An O atom (bonded to 2 In and 1 Ga; 2.72 Å from the defect) at an O vacancy holding one H (charge -1; as H on metal; the missing O was bonded to 2 Ga and 1 Zn; nearest metals In at 1.8 Å, Zn at 2.1 Å, Ga at 2.7 Å, In at 3.0 Å and Ga at 3.1 Å) in a-In–Ga–Zn–O with cation ratio In:Ga:Zn = 1:1:2 was studied in r2SCAN (remark: not checked against measurements; a learned potential made the glass; it may ionize in a larger cell; metals trap two of the electrons, and in HSE06 such forms are almost never as stable as charge +1; without the cell's charged background, about 0.2 eV higher per unit of positive charge; with the core hole its sign may differ), where its initial-state oxygen 1s core-electron binding energy minus its mean value in the film without defects equals -0.54 eV and its initial-state O 1s core-level binding energy shift relative to the same atom in the defect-free structure equals -0.28 eV.

Within r²SCAN+rVV10 with HSE06 band edges, Si at an interstitial site (Si_{i}) in cristobalite-like GeSe2 [I-42d] (optimal growth conditions for doping, Si at -0.67 eV on a chemical-potential scale where the pure element is 0) (remark: a lower state may be missing; not checked against measurements) is found to have a defect formation energy at the valence band maximum (q = -4) of 11.23 eV and a defect formation energy E^f for a mid-gap Fermi level of 2.67 eV.

An O atom (bonded to 3 In and 1 Zn; 3.27 Å from the defect) at an O vacancy (charge +2; the missing O was bonded to 4 In; nearest metals In at 2.1 Å, In at 2.2 Å, In at 2.4 Å, In at 2.8 Å and Zn at 3.0 Å) in amorphous ternary oxide containing indium and zinc in a mole ratio of 1 to 2 was studied in r2SCAN (remark: such values missed their lab check; a learned potential made the glass; includes a lasting rearrangement of the glass), where its ¹⁷O C_Q equals 2.60 MHz and its ηQ equals 0.70.

the gas-phase dissociative ionization e⁻ + ZnEt2(AsH3) → ZnEt2 + AsH3⁺ + 2 e⁻ was studied in B2GP-PLYP-D3(BJ)//ωB97X-D3(BJ) (remark: not checked against measurements), where its thermochemical threshold Eth(0 K) equals 9.78 eV.

Within rev-vdW-DF2//r²SCAN+rVV10, the removal of one surface atom as H2O(g) on hydroxylated monoclinic HfO2(-111) with 2.3 terminal and 2.3 bridging OH per nm², after adsorption of 0.8 HCl per nm² (in-plane supercell area: 1.31 nm2) (remark: not checked against measurements; an upper bound) is found to have a ΔE_rem (minimum over sites found, any ligands supplied by the surface) of 1.33 eV.

Within r2SCAN, zinc blende GaN with Mg on 16.7% of the cation sites and Nb on 8.33% of the cation sites (stress-free, one quasi-random Ga36Mg8Nb4N48 cell) (remark: not checked against measurements) is found to have a total energy difference with respect to the wurtzite phase of 79.8 meV per formula unit.

a single W adatom on bare ZrN(100) (unreacted with the surface) was studied in RPBE (remark: the same calculation in r2SCAN+rVV10 missed its lab check), where its atomic binding energy to the surface, referenced to the atom in vacuum (positive if bound) equals 3.53 eV.

Within rev-vdW-DF2, AlBrCl2* → AlCl2* + Br* on Al/Sc-terminated Al3Sc(111) (remark: this method puts whole depositions too far uphill) is found to have a ΔrE for separately adsorbed species of -0.20 eV.